compound & space group & case & theory & remark & result \\
\hline
ZnZr$_{2}$N(11$\bar{2}$0) surface & No. 166 & film thickness 6.5 Å & HSE & - & work function Φ 3.05 eV \\
ZrHf$_{2}$S$_{4}$Se$_{2}$ & No. 164 & neutral point defect V$_{\mathrm{Se}}$, supercell size: 36 atoms, reference: pure elements & r2SCAN+D3(BJ) & doubtful & formation energy E$_{f}$ 3.54 eV \\
GaSc$_{3}$O$_{6}$ & No. 148 & point defect Zn$_{\mathrm{Ga}}$ (site 1 of 2), sublattice concentration 1/4 & DFT-LDA & - & calculated max. energy gap near E$_{F}$ 3.860 eV; calculated E$_{LUMO}$ − E$_{HOMO}$ 0.000 eV \\
BaCaZnAs2 & Cmc21 & - & GGA-PBEsol & - & atomic volume 25.9 Å³/atom \\